Simulation summary

## tetragonal InIr4Sc5(110) slab [P4/mmm], 4.4 Å film
PET-OMat-S (machine-learned potential) results
surface energy: 1.4 J/m2

## trigonal PdZrAs [P31m]
r2SCAN results
lattice constant a: 6.731 Å
lattice constant c: 3.964 Å

## tetragonal ordered Zr0.5Ti0.5SiSe [P4mm]
r2SCAN results
calculated gap between filled and empty levels: 0.000 eV

## antifluorite Mg2Ge, point defect Mo_Mg, 1 in 32
vdW-DF results
remark: doubtful: it includes the strain energy of another functional's geometry
substitution energy: 2.9 eV

## trigonal Nb2C [P-3m1], point defect Y_Nb, 1 in 18
r2SCAN+D3(BJ)-ATM results
substitution energy: 1.6 eV

## CaPd4In2 [P42/mnm], (100) surface, 3.9 Å film
optB88-vdW results
remark: doubtful
density of states within about 0.2 eV of the Fermi level: 0.458 states/eV per atom

## tetragonal Cu4PdPt4(110) slab [I4/mmm], 11.3 Å film
HSE06 results
work function: 5.0 eV

## L12 PdCu3 [Pm-3m], (311) surface, 4.4 Å film
HSE06 results
remark: doubtful
work function: 4.6 eV

## Y2Cu4Al3Ga [Amm2]
PBEsol results
mean distance from Al to its 5 nearest neighbours: 2.442 Å

## tetragonal CoIrFe4Si2 [P-4m2], point defect Sn_Si, 1 in 8
r2SCAN results
density of states within about 0.4 eV of the Fermi level: 0.446 states/eV per atom
spin polarisation near the Fermi level: -4.62 %
net spin moment of the cell: 41.88 μB
largest spin moment on one atom: 2.904 μB

## Ta2Ir2AlSb [I-42d]
r2SCAN+D3(BJ)-ATM results
hole mass (harmonic mean over directions): 0.536 m_e

## tetragonal In3Pd12Pt [P4/mmm]
PBEsol results
density of states within about 0.4 eV of the Fermi level: 0.930 states/eV per atom

## ZrV3N4 [Pm-3m]
PBEsol results
reflectance at 589 nm: 62.45 %
refractive index at 589 nm: 1.119
extinction coefficient at 589 nm: 2.726
refractive index at 193 nm: 1.789
extinction coefficient at 193 nm: 1.962

## monoclinic Ni3Pt5Co2 [C2/m]
r2SCAN results
magnetic moment: 0.9 μB/atom

## NbReS2Te2 [Imm2], neutral Te-on-S antisite (next to 1 Nb and 2 Re), 36-atom cell, from the pure elements
r2SCAN+SOC results
remark: doubtful: it includes the strain energy of another functional's geometry
formation energy: 1.2 eV

## orthorhombic AlPt3Ca2Si4 [C222], point defect Ni_Pt (4-fold site), 1 in 9
SevenNet-l3i5 (machine-learned potential) results
substitution energy: 0.9 eV

## orthorhombic Cu2GeS2Se(010) slab [Imm2], 11.2 Å film
r2SCAN+D3(BJ) results
remark: doubtful: it includes the strain energy of another functional's geometry
surface energy: 0.6 J/m2

## K2H2AlOF5 [Cmcm], Sn substituting for Al, 1 in 4
r2SCAN results
net spin moment of the cell: 1 μB

## tetragonal AlPt2MgCa(100) slab [I-4m2], 12.3 Å film
rev-vdW-DF2 results
work function: 3.8 eV

## cubic Cu3Pt [Pm-3m], point defect Ga_Pt, 1 in 8
PBEsol results
density of states within about 0.4 eV of the Fermi level: 0.335 states/eV per atom

## L12 InNi3
r2SCAN results
density of states within about 0.4 eV of the Fermi level: 0.766 states/eV per atom
spin polarisation near the Fermi level: -49.91 %
largest spin moment on one atom: 0.326 μB

## hexagonal In3PtIr2Mg3 [P-62m], point defect Pt_Ir (q = 0), 27-atom cell
HSE06 results
density of states within about 0.4 eV of the Fermi level: 0.336 states/eV per atom

## ZrPt4Pd [Cmcm]
HSE06 results
remark: doubtful: it includes the strain energy of another functional's geometry
formation energy: -0.8 eV/atom

## Mg3CdZn2Te6 [P1], Sb substituting for Te (site 5 of 6), 1 in 24
PBEsol results
calculated widest gap near the Fermi level: 1.136 eV
calculated gap between filled and empty levels: 0.000 eV

## triclinic Pb7S5Se2(010) slab [P-1], 8.5 Å film
HISS results
calculated band gap: 1.2 eV

## triclinic Ni3Si4 [P-1], point defect V_Si (q = 0) (6-fold site), 35-atom cell
PBEsol results
density of states within about 0.4 eV of the Fermi level: 0.374 states/eV per atom

## La3N2S [P-3m1], (11-20) surface, 3.8 Å film
optB88-vdW results
work function: 2.4 eV

## monoclinic Al2Ge2O7(001) slab [C2/c], 4.6 Å film
r2SCAN results
ionization potential: 6.9 eV

## tetragonal Cu4AgCa [I-4m2]
PBEsol results
density of states within about 0.4 eV of the Fermi level: 0.427 states/eV per atom
shear modulus (Hill average): 36.00 GPa
Young's modulus (Hill average): 96.93 GPa
elastic constant C11: 154.7 GPa
elastic constant C12: 79.69 GPa
elastic constant C13: 82.66 GPa

## Al2NP [P-4m2]
rev-vdW-DF2 results
remark: doubtful: the average over energy may be far from the value at the Fermi level itself, and can even change the other way
density of states within about 0.4 eV of the Fermi level: 0.148 states/eV per atom

## tetragonal AlNi4(001) slab [I4/m], 7.1 Å film
r2SCAN results
density of states within about 0.2 eV of the Fermi level: 1.535 states/eV per atom

## Sr2Ca2SbBiO [I4mm]
HSE06 results
electron effective mass: 0.21 m_e